{"compound": "Au2InGe", "space_group": "Pmmn", "method": "DFT-r2SCAN", "states at Fermi level with spin-orbit coupling [per eV per atom]": 0.29}
{"compound": "rhombohedral Ni3Sn2As2", "space_group": "R-3m", "method": "DFT-r2SCAN", "field gradient Vzz (Ni) [×10²¹ V/m²]": 1.37, "field gradient's asymmetry (Ni)": 0.55, "quadrupole coupling size (Ni) [MHz]": 5.36, "highest NQR line (Ni) [MHz]": 2.81, "field gradient Vzz (As) [×10²¹ V/m²]": -15.0, "field gradient's asymmetry (As)": 0.00}
{"compound": "orthorhombic Y3Mg2Ir2PtZn", "space_group": "Amm2", "method": "DFT-r2SCAN", "absorption of a small sphere in water (400 to 700 nm) [μm²/μm³]": 16, "absorption of a small sphere in water (700 to 1350 nm) [μm²/μm³]": 4.4}
{"compound": "monoclinic Li4CoCr3O8", "space_group": "P2/m", "method": "r2SCAN+U", "mean Bader charge (Li) [e]": 0.90, "mean Bader charge (Co) [e]": 1.46, "mean Bader charge (Cr) [e]": 1.82, "mean Bader charge (O) [e]": -1.32}